Computed values

According to B2GP-PLYP-D3(BJ)//ωB97X-D3(BJ), the gas-phase ion-pair formation e⁻ + IrCp(CO)(N2) → Ir(CO)(N2)⁺ + Cp⁻ + e⁻ (remark: not checked against measurements) has an E_th (thermochemical, 0 K) of 10.36 eV.
At the r2SCAN-D4//ωB97X-D3(BJ) level, the gas-phase dissociative electron attachment e⁻ + HiPr-amd → (CH3)2CHNC(CH3)NH + iPr⁻ (parent molecule: N,N'-diisopropylacetamidine) (remark: not checked against measurements) shows an E_th (thermochemical, 0 K) of 3.43 eV.
According to PBE0-D3(BJ)//ωB97X-D3(BJ), the gas-phase ion-pair formation e⁻ + TeCl(OMe) → Te(OMe)⁺ + Cl⁻ + e⁻ (remark: not checked against measurements) has an E_th (thermochemical, 0 K) of 7.54 eV.
According to r2SCAN-D4//ωB97X-D3(BJ), the gas-phase dissociative electron attachment e⁻ + GeH3Me → GeH2Me + H⁻ (remark: not checked against measurements) has an E_th (thermochemical, 0 K) of 2.80 eV.
At the B2GP-PLYP-D3(BJ)//ωB97X-D3(BJ) level, the gas-phase dissociative electron attachment e⁻ + BMeF → BMe + F⁻ (remark: not checked against measurements) shows an E_th (thermochemical, 0 K) of 2.69 eV.
According to CCSD(T)//ωB97X-D3(BJ), the gas-phase dissociative ionization e⁻ + HfCl(OMe)2 → Hf(OMe)2 + Cl⁺ + 2 e⁻ (remark: not checked against measurements) has an E_th (thermochemical, 0 K) of 17.86 eV.
According to B2GP-PLYP-D3(BJ)//ωB97X-D3(BJ), the gas-phase dissociative ionization e⁻ + MoOF3 → MoF3⁺ + O + 2 e⁻ (remark: not checked against measurements) has an E_th (thermochemical, 0 K) of 15.68 eV.
At the B2GP-PLYP-D3(BJ)//ωB97X-D3(BJ) level, the gas-phase dissociative ionization e⁻ + SnH2Et → SnH2⁺ (as loosely held pieces) + C2H5 + 2 e⁻ (remark: not checked against measurements) shows an E_th (thermochemical, 0 K) of 9.14 eV.
At the PBE0-D3(BJ)//ωB97X-D3(BJ) level, the gas-phase dissociative ionization e⁻ + (SiMe2OMe)2O → CH3Si(O)(CH3)OSi(CH3)2OCH3 + CH3⁺ + 2 e⁻ (parent molecule: 1,3-dimethoxytetramethyldisiloxane) (remark: not checked against measurements) shows an E_th (thermochemical, 0 K) of 13.84 eV.
At the ωB97M-V//ωB97X-D3(BJ) level, the gas-phase EI fragmentation pathway RuI(CO)2 + e⁻ → [RuI(CO)]⁺ + CO + 2e⁻ (remark: not checked against measurements) shows an E_th (thermochemical, 0 K) of 10.06 eV.
According to B2GP-PLYP-D3(BJ)//ωB97X-D3(BJ), the gas-phase dissociative ionization e⁻ + InCl2(NMe3) → InCl2⁺ + NMe3 + 2 e⁻ (remark: not checked against measurements) has an E_th (thermochemical, 0 K) of 9.34 eV.
At the r2SCAN-D4//ωB97X-D3(BJ) level, dissociative electron attachment to gas-phase MoO2(NH2) yielding MoO(NH2)⁻ + O (remark: not checked against measurements) shows an E_th (thermochemical, 0 K) of 6.13 eV.
According to ωB97M-V//ωB97X-D3(BJ), the gas-phase dissociative electron attachment e⁻ + MgCp(NCO) → Mg(NCO)⁻ + Cp (remark: not checked against measurements) has an E_th (thermochemical, 0 K) of 1.97 eV.
At the B2GP-PLYP-D3(BJ)//ωB97X-D3(BJ) level, the gas-phase dissociative ionization e⁻ + Ru(MeCp)H → RuH + MeCp⁺ + 2 e⁻ (remark: not checked against measurements; a ground state's spin is unsure) shows an E_th (thermochemical, 0 K) of 11.97 eV.
At the ωB97M-V//ωB97X-D3(BJ) level, the gas-phase dissociative ionization e⁻ + GaMe(PH3) → GaMe⁺ + PH3 + 2 e⁻ (remark: not checked against measurements) shows an E_th (thermochemical, 0 K) of 7.91 eV.
At the r2SCAN-D4//ωB97X-D3(BJ) level, the gas-phase dissociative electron attachment e⁻ + PF2 → PF + F⁻ (remark: not checked against measurements) shows an E_th (thermochemical, 0 K) of 1.82 eV.